Simulation summary

Task: estimate the r²SCAN+rVV10 result for C22H16Cl2N6O4 (P-1).
Answer: energy above hull (E_hull) 348 meV atom⁻¹, E_coh 5.09 eV/atom and density ρ 1.58 g/cm^3

Q: What does r²SCAN+rVV10 give for CsRbSnTeS2 (C2/m)?
A: The Rb quadrupolar coupling magnitude is 7.41 MHz, the Rb NQR frequency ν_NQR (highest line) is 3.96 MHz, the principal component of the electric field gradient at the tin site is -13.8 ×10²¹ V/m², the Sn-site field-gradient asymmetry parameter is 0.87, the principal component of the electric field gradient at the tellurium site is 64.6 ×10²¹ V/m² and the Te-site field-gradient asymmetry parameter is 0.03.